Simulation summary

We ran HSE06 hybrid DFT on Pt replacing Al in wurtzite AlN [P63mc, No. 186] (charge -1, spin 1, about Cs symmetry, nucleus: N with 4 Al at 1.90 to 1.91 Å, 3.05 Å from the atom with the most spin) (remark: the sign means little, as η is near 1) and found that its CQ(¹⁴N) is -0.13 MHz and its asymmetry parameter of the electric-field-gradient (EFG) tensor is 1. When F replacing N neighboring Cd replacing Ga in wurtzite GaN (charge 0, spin 1/2, about C1 symmetry, nucleus: N with 4 Ga at 1.93 to 1.95 Å, 1.94 Å from the atom with the most spin, the higher in isotropic coupling's size of 2 such) is calculated with r2SCAN on HSE06 geometries (remark: this charge is never the stable one), the CQ(¹⁴N) is -0.19 MHz and the integrated spin magnetization in the atom's Voronoi volume is 0.078 electrons.